{"formula": "Sn4Ag4Y2La", "sg": "Immm", "xc": "r2SCAN", "elastic stiffness C44 [GPa]": 37.1, "elastic stiffness C55 [GPa]": 37.1, "elastic stiffness C66 [GPa]": 53.3}
{"formula": "RhLa5Ge2", "sg": "Pbam", "xc": "r2SCAN", "elastic stiffness C44 [GPa]": 33.1, "elastic stiffness C55 [GPa]": 27.2, "elastic stiffness C66 [GPa]": 16.9}
{"formula": "NaSb", "sg": "P21/c", "xc": "r²SCAN+rVV10", "elastic stiffness C11 [GPa]": 37.1, "elastic stiffness C12 [GPa]": 16.0, "elastic stiffness C13 [GPa]": 16.1, "elastic stiffness C22 [GPa]": 48.4, "elastic stiffness C23 [GPa]": 14.3, "elastic stiffness C33 [GPa]": 37.3}
{"formula": "CoNi4Rh2Ir", "sg": "P2/m", "xc": "r2SCAN", "elastic stiffness C44 [GPa]": 103, "elastic stiffness C55 [GPa]": 92.2, "elastic stiffness C66 [GPa]": 139, "elastic stiffness C15 [GPa]": -31.6, "elastic stiffness C25 [GPa]": 29.7, "elastic stiffness C35 [GPa]": -1.9}